When SrRhSi2 (No. 11) is calculated with r2SCAN, the bare plasma frequency ω_pl is 3.14 eV, the root-mean-square Fermi velocity is 4.58 ×10⁵ m/s, the figure of merit ρ_0λ is 25.5 ×10⁻¹⁶ Ω m², the smallest principal plasma frequency is 1.93 eV, the maximum plasma energy ħω_p is 3.96 eV and the figure of merit ρλ along the optimal transport axis is 16.9 ×10⁻¹⁶ Ω m².
We ran r2SCAN on SrPd2GaSb (No. 129) and found that its bare plasma frequency ω_pl is 4.55 eV, its root-mean-square Fermi velocity is 5.49 ×10⁵ m/s, its figure of merit ρ_0λ is 14.1 ×10⁻¹⁶ Ω m², its smallest principal plasma frequency is 4.27 eV, its maximum plasma energy ħω_p is 4.69 eV and its figure of merit ρλ along the optimal transport axis is 12.7 ×10⁻¹⁶ Ω m².
We ran r2SCAN+rVV10 on Ni2MnTe3 (No. 11) and found that its bare plasma frequency ω_pl is 2.73 eV, its root-mean-square Fermi velocity is 3.18 ×10⁵ m/s, its figure of merit ρ_0λ is 22.5 ×10⁻¹⁶ Ω m², its smallest principal plasma frequency is 1.72 eV, its maximum plasma energy ħω_p is 3.69 eV and its figure of merit ρλ along the optimal transport axis is 12.7 ×10⁻¹⁶ Ω m².
We ran r2SCAN on MgRhGa (I4mm) and found that its bare plasma frequency ω_pl is 4.78 eV, its root-mean-square Fermi velocity is 5.80 ×10⁵ m/s, its figure of merit ρ_0λ is 13.4 ×10⁻¹⁶ Ω m², its smallest principal plasma frequency is 4.66 eV, its maximum plasma energy ħω_p is 5.01 eV and its figure of merit ρλ along the optimal transport axis is 13.2 ×10⁻¹⁶ Ω m².
We ran r2SCAN on AlGe (Cmc21) and found that its bare plasma frequency ω_pl is 5.40 eV, its root-mean-square Fermi velocity is 13.2 ×10⁵ m/s, its figure of merit ρ_0λ is 25.3 ×10⁻¹⁶ Ω m², its smallest principal plasma frequency is 1.56 eV, its maximum plasma energy ħω_p is 9.06 eV and its figure of merit ρλ along the optimal transport axis is 9.53 ×10⁻¹⁶ Ω m².
We ran r2SCAN on ZnIn8Bi2 (No. 71) and found that its bare plasma frequency ω_pl is 5.58 eV, its root-mean-square Fermi velocity is 8.54 ×10⁵ m/s, its figure of merit ρ_0λ is 14.3 ×10⁻¹⁶ Ω m², its smallest principal plasma frequency is 5.29 eV, its maximum plasma energy ħω_p is 5.83 eV and its figure of merit ρλ along the optimal transport axis is 13.2 ×10⁻¹⁶ Ω m².
When Co3As (No. 63) is calculated with r2SCAN, the bare plasma frequency ω_pl is 4.61 eV, the root-mean-square Fermi velocity is 4.36 ×10⁵ m/s, the figure of merit ρ_0λ is 12.3 ×10⁻¹⁶ Ω m², the smallest principal plasma frequency is 3.39 eV, the maximum plasma energy ħω_p is 5.23 eV and the figure of merit ρλ along the optimal transport axis is 9.04 ×10⁻¹⁶ Ω m².
When ScNi2B2C (No. 139) is calculated with r2SCAN, the bare plasma frequency ω_pl is 4.48 eV, the root-mean-square Fermi velocity is 3.69 ×10⁵ m/s, the figure of merit ρ_0λ is 10.0 ×10⁻¹⁶ Ω m², the smallest principal plasma frequency is 4.41 eV, the maximum plasma energy ħω_p is 4.51 eV and the figure of merit ρλ along the optimal transport axis is 9.90 ×10⁻¹⁶ Ω m².
When Ba4Bi3O11 (No. 38) is calculated with r2SCAN, the bare plasma frequency ω_pl is 1.30 eV, the root-mean-square Fermi velocity is 2.77 ×10⁵ m/s, the figure of merit ρ_0λ is 83.1 ×10⁻¹⁶ Ω m², the smallest principal plasma frequency is 0.30 eV, the maximum plasma energy ħω_p is 1.60 eV and the figure of merit ρλ along the optimal transport axis is 56.4 ×10⁻¹⁶ Ω m².
We ran r2SCAN on Ta2RhCu (No. 99) and found that its bare plasma frequency ω_pl is 3.76 eV, its root-mean-square Fermi velocity is 3.79 ×10⁵ m/s, its figure of merit ρ_0λ is 14.0 ×10⁻¹⁶ Ω m², its smallest principal plasma frequency is 2.49 eV, its maximum plasma energy ħω_p is 4.25 eV and its figure of merit ρλ along the optimal transport axis is 10.9 ×10⁻¹⁶ Ω m².
We ran r2SCAN on NiZnSb (F-43m) and found that its bare plasma frequency ω_pl is 6.82 eV, its root-mean-square Fermi velocity is 9.14 ×10⁵ m/s and its figure of merit ρ_0λ is 9.82 ×10⁻¹⁶ Ω m².
When SrAg4Ga2 (No. 65) is calculated with r2SCAN, the bare plasma frequency ω_pl is 5.70 eV, the root-mean-square Fermi velocity is 8.41 ×10⁵ m/s, the figure of merit ρ_0λ is 13.4 ×10⁻¹⁶ Ω m², the smallest principal plasma frequency is 5.41 eV, the maximum plasma energy ħω_p is 6.03 eV and the figure of merit ρλ along the optimal transport axis is 11.9 ×10⁻¹⁶ Ω m².
When Ba3Ag8Zn3 (No. 71) is calculated with r2SCAN, the bare plasma frequency ω_pl is 3.53 eV, the root-mean-square Fermi velocity is 5.57 ×10⁵ m/s, the figure of merit ρ_0λ is 23.4 ×10⁻¹⁶ Ω m², the smallest principal plasma frequency is 2.94 eV, the maximum plasma energy ħω_p is 4.32 eV and the figure of merit ρλ along the optimal transport axis is 15.8 ×10⁻¹⁶ Ω m².
We ran r2SCAN+U on MoO2F (Cm) and found that its bare plasma frequency ω_pl is 3.17 eV, its root-mean-square Fermi velocity is 6.69 ×10⁵ m/s, its figure of merit ρ_0λ is 33.4 ×10⁻¹⁶ Ω m², its smallest principal plasma frequency is 0.72 eV, its maximum plasma energy ħω_p is 5.01 eV and its figure of merit ρλ along the optimal transport axis is 13.7 ×10⁻¹⁶ Ω m².
We ran r2SCAN+rVV10 on Cs2IrI2Br4 (No. 139) and found that its bare plasma frequency ω_pl is 1.22 eV, its root-mean-square Fermi velocity is 1.91 ×10⁵ m/s, its figure of merit ρ_0λ is 66.5 ×10⁻¹⁶ Ω m², its smallest principal plasma frequency is 1.15 eV, its maximum plasma energy ħω_p is 1.36 eV and its figure of merit ρλ along the optimal transport axis is 53.2 ×10⁻¹⁶ Ω m².
We ran r2SCAN on Hf6C4As (No. 63) and found that its bare plasma frequency ω_pl is 2.66 eV, its root-mean-square Fermi velocity is 5.09 ×10⁵ m/s, its figure of merit ρ_0λ is 36.5 ×10⁻¹⁶ Ω m², its smallest principal plasma frequency is 1.52 eV, its maximum plasma energy ħω_p is 3.13 eV and its figure of merit ρλ along the optimal transport axis is 26.1 ×10⁻¹⁶ Ω m².